| Crystal | System | Theory | Remark | Result |
|---|---|---|---|---|
| clean Mo(110) | full inhibitor layer of FC6H4NH2 (bound by FC6H4NH2 → C6H5NF* + ½ H2), 1.54 nm² periodic slab, molecular surface concentration 2.6 nm⁻² | optB88-vdW//r2SCAN+rVV10 | r2SCAN+rVV10 missed its lab check on layers' densities and losses; the full layer is bonded otherwise than a lone molecule | mean reaction energy, ΔE_rxn, per molecule -2.33 eV; reaction energy for reinstating the most weakly bound molecule in the layer -1.74 eV |
| a single Ru adatom at a B step (with a triangular microfacet) of Pt(111) | - | transition-state theory on r2SCAN+rVV10 with PBEsol's prefactor | this method missed its lab check on barriers; the slab's magnetism may be an artefact | edge-diffusion jump rate per path along the base of the step at 25 °C 5.5 s⁻¹; edge-diffusion jump rate per path along the base of the step at 100 °C 1200 s⁻¹; edge-diffusion jump rate per path along the base of the step at 250 °C 530000 s⁻¹; edge-diffusion jump rate per path along the base of the step at 400 °C 1.6e+07 s⁻¹ |
| clean monoclinic HfO2(001) surface | C atom (in C2H5O; bonded to 3 H and C) of reacted EtOH (split into C2H5O (on Hf) and H (on O)), θ = 0.95 nm⁻² | PBEsol ΔSCF on r2SCAN+rVV10 geometries | its lab check passed, but had no case like this; the surface is metastable, as it has a lower form; other products may be lower | C 1s core-level binding energy (CLBE, from the surface's pre-adsorption vacuum level, aligned to one measured peak) 290.28 eV |
| gas-phase reaction Si(CH3)3(NHSi(CH3)3) + cyclo[NHSiH2NHSiH2] → Si(CH3)3(cyclo[NSiH2NHSiH2]) + Si(CH3)3(NH2) | second reactant: a molecular model of a silazane ring of two Si; surface modeled: silicon nitride | transition-state theory with Eckart tunneling on ωB97M-V//ωB97X-D3(BJ) | not checked against measurements; a structure keeps a stray imaginary mode | log10(k_∞/cm³ molecule⁻¹ s⁻¹) at 100 °C -36.5; log10(k_∞/cm³ molecule⁻¹ s⁻¹) at 200 °C -32.3; log10(k_∞/cm³ molecule⁻¹ s⁻¹) at 300 °C -29.5; log10(k_∞/cm³ molecule⁻¹ s⁻¹) at 400 °C -27.6 |